Simulation summary

an O vacancy with added N near the interface of amorphous Al2O3 on monolayer MoS2 (1.5 Å into the amorphous Al2O3 from interface 1) was studied in HISS (remark: one site in one model; shallow levels aren't counted; includes a wider rearrangement of the stack; the defect moves or rebonds away from this site; its depth differs with its charge), where its equilibrium charge state at EF = E_VBM of monolayer MoS2 equals 2 e and its thermodynamically stable charge state q at EF = Ec of monolayer MoS2 equals 0.00 e.